First-principles data

We ran PBEsol on HSE06 geometries on Sb on Zn's site in wurtzite ZnO (space group P63mc) (charge +2, spin 1/2, about C3v symmetry, nucleus: Zn with 4 O at 1.96 to 2.05 Å, 5.16 Å from the atom with the most spin) (remark: this charge is never the stable one) and found that its quadrupole coupling eQVzz/h of ⁶⁷Zn is 12.5 MHz and its net spin on the atom (in its Voronoi cell) is 0.003 electrons.